Simulation summary

When InMo3S3 (P63/m) is calculated with r2SCAN+rVV10, the density is 5.93 g/cm³, the energy above competing phases is 42 meV/atom and the cohesive energy is 4.87 eV/atom.
When Pb₈ThZr₆TcO₂₄ (R3) is calculated with HSE06, the computed band gap is 3.20 eV.